r2SCAN+rVV10 gives amorphous Te<sub>0.5</sub>Sb<sub>0.27</sub>Ga<sub>0.17</sub>Se<sub>0.06</sub> (remark: a learned potential made the glass) a density d of 5.58 g/cc. r2SCAN with HSE06's shift gives amorphous Ge<sub>0.43</sub>Te<sub>0.34</sub>Sb<sub>0.23</sub> (remark: a learned potential made the glass; this method failed a lab check: Tauc gap, between like materials) a calculated Tauc bandgap E<sub>g</sub> of 0.225 eV.